Simulation summary

* adsorbed N$_{2}$O on unpassivated Ge(100) with a p(2×2) buckled-dimer reconstruction, coverage 0.78 per nm², reacted: split into N2 (unbound) and O (on Ge), 1 N-O bond opened: ωB97M-V//r2SCAN+rVV10 (remark: the same calculation in r2SCAN+rVV10 missed its lab check; other products may be lower) reactive adsorption energy from the gas (negative if exothermic) -3.72 eV